Formula, System, Method, Remark, Core-electron binding energy shift ΔCEBE of O 1s from the O mean in the defect-free film [eV]
amorphous InGaZnO4 of low density (5.24 g/cm³), "O atom (neighbours Ga at 1.82 Å (which has 4 O), Ga at 1.91 Å (4 O), Ga at 1.92 Å (4 O); 1.84 Å from the defect) at an O vacancy (charge +2; the missing O was bonded to 1 In and 2 Ga; nearest metals Ga at 1.9 Å, Ga at 2.2 Å, In at 2.7 Å, Ga at 3.2 Å and Zn at 3.5 Å)", r²SCAN ΔSCF, "not checked against measurements; a learned potential made the glass; without the cell's charged background, about 0.2 eV higher per unit of positive charge", 1.06